According to r2SCAN+rVV10, Sr-doped m-HfO$_2$ (P21/c), 6.25 cat% Sr, with 3.12% compensating O vacancies (ε$_{xx}$ = ε$_{yy}$ = +2% referred to the polar phase's (111) plane, this phase's own lowest-energy orientation, one SQS realization, Hf$_{30}$Sr$_2$O$_{62}$) (remark: not checked against measurements; the polar phase is strongly distorted) has an energy relative to the polar orthorhombic Pca2_1 film of 22.0 meV per formula unit.

At the HSE06 on r2SCAN+rVV10 geometries level, Gd-doped m-Hf$_{0.5}$Zr$_{0.5}$O$_2$ (P21/c), 12.5 cat% Gd, with 3.12% compensating O vacancies (ε$_{xx}$ = ε$_{yy}$ = -2% referred to the polar phase's (001) plane, this phase's own lowest-energy orientation, one SQS realization, Hf$_{14}$Zr$_{14}$Gd$_4$O$_{62}$) (remark: not checked against measurements) shows an energy relative to the polar orthorhombic Pca2_1 film of -17.7 meV per formula unit.